{"compound": "tetragonal Bi2Ca5O5", "space_group": "P4/mmm", "method": "DFT-r2SCAN", "width of the clear window above the lowest plasmon [eV]": 1.03, "width of the hyperbolic range of photon energy [eV]": 1.05, "chroma C*": 8, "lightness L*": 87, "redness a*": -1, "yellowness b*": 8}
{"compound": "tetragonal La3Sr2C10", "space_group": "I4/mmm", "method": "DFT-r2SCAN", "width of the clear window above the lowest plasmon [eV]": 0.41, "width of the hyperbolic range of photon energy [eV]": 0.21, "chroma C*": 45, "lightness L*": 54, "redness a*": 28, "yellowness b*": 36}
{"compound": "LaSm2Th4N7", "space_group": "R-3m", "method": "DFT-r2SCAN", "width of the clear window above the lowest plasmon [eV]": 0.44, "width of the hyperbolic range of photon energy [eV]": 0.00, "chroma C*": 52, "lightness L*": 44, "redness a*": 52, "yellowness b*": 0.0}
{"compound": "cubic TaTiSr2O6", "space_group": "Fm-3m", "method": "DFT-r2SCAN", "width of the clear window above the lowest plasmon [eV]": 2.98, "width of the hyperbolic range of photon energy [eV]": 0.00, "chroma C*": 19, "lightness L*": 24, "redness a*": -8, "yellowness b*": -17}
{"compound": "Ga4GeN5", "space_group": "I-4", "method": "r2SCAN+rVV10", "width of the clear window above the lowest plasmon [eV]": 3.00, "width of the hyperbolic range of photon energy [eV]": 0.00, "chroma C*": 24, "lightness L*": 22, "redness a*": 0.00, "yellowness b*": -24}
{"compound": "trigonal Y2KS3", "space_group": "P-3m1", "method": "DFT-r2SCAN", "width of the clear window above the lowest plasmon [eV]": 0.05, "width of the hyperbolic range of photon energy [eV]": 1.02, "chroma C*": 28, "lightness L*": 53, "redness a*": 8, "yellowness b*": 27}
{"compound": "trigonal Mg2La4N4S", "space_group": "P-3m1", "method": "r2SCAN+rVV10", "width of the clear window above the lowest plasmon [eV]": 0.63, "width of the hyperbolic range of photon energy [eV]": 0.51, "chroma C*": 20, "lightness L*": 38, "redness a*": -8, "yellowness b*": -18}
{"compound": "tetragonal ThBiEr2O4", "space_group": "P4/mmm", "method": "DFT-r2SCAN", "width of the clear window above the lowest plasmon [eV]": 0.78, "width of the hyperbolic range of photon energy [eV]": 1.69, "chroma C*": 39, "lightness L*": 44, "redness a*": 39, "yellowness b*": -3}
{"compound": "Cu7S3Cl4", "space_group": "R3", "method": "DFT-r2SCAN", "width of the clear window above the lowest plasmon [eV]": 0.33, "width of the hyperbolic range of photon energy [eV]": 0.00, "chroma C*": 19, "lightness L*": 36, "redness a*": -10, "yellowness b*": 17}
{"compound": "monoclinic NbLi2Na2O4", "space_group": "P2/c", "method": "DFT-r2SCAN", "width of the clear window above the lowest plasmon [eV]": 2.92, "width of the hyperbolic range of photon energy [eV]": 1.50, "chroma C*": 14, "lightness L*": 28, "redness a*": 13, "yellowness b*": -6}
{"compound": "T′-La2PdO4", "space_group": "I4/mmm", "method": "DFT-r2SCAN", "width of the clear window above the lowest plasmon [eV]": 0.29, "width of the hyperbolic range of photon energy [eV]": 0.58, "chroma C*": 6, "lightness L*": 44, "redness a*": -1, "yellowness b*": -6}
{"compound": "tetragonal ZnAgSe2", "space_group": "P-4m2", "method": "DFT-r2SCAN", "width of the clear window above the lowest plasmon [eV]": 0.00, "width of the hyperbolic range of photon energy [eV]": 0.01, "chroma C*": 29, "lightness L*": 30, "redness a*": 25, "yellowness b*": -15}
{"compound": "tetragonal Mg13GeO12", "space_group": "P4/nmm", "method": "DFT-r2SCAN", "width of the clear window above the lowest plasmon [eV]": 0.18, "width of the hyperbolic range of photon energy [eV]": 1.50, "chroma C*": 22, "lightness L*": 60, "redness a*": -16, "yellowness b*": -15}
{"compound": "cubic Hf2ZnSe4", "space_group": "Fd-3m", "method": "DFT-r2SCAN", "width of the clear window above the lowest plasmon [eV]": 0.00, "width of the hyperbolic range of photon energy [eV]": 0.00, "chroma C*": 22, "lightness L*": 50, "redness a*": -5, "yellowness b*": -21}
{"compound": "rhombohedral Sc7O2N5", "space_group": "R-3m", "method": "DFT-r2SCAN", "width of the clear window above the lowest plasmon [eV]": 1.17, "width of the hyperbolic range of photon energy [eV]": 0.00, "chroma C*": 43, "lightness L*": 37, "redness a*": 43, "yellowness b*": -2}
{"compound": "orthorhombic In5Cu2O4Cl4", "space_group": "Pmmn", "method": "DFT-r2SCAN", "width of the clear window above the lowest plasmon [eV]": 0.00, "width of the hyperbolic range of photon energy [eV]": 0.89, "chroma C*": 16, "lightness L*": 51, "redness a*": 7, "yellowness b*": 14}